DFT results

With r²SCAN, we obtain for BaBi2OSr3 (space group I4mm) a bulk modulus of 36 GPa.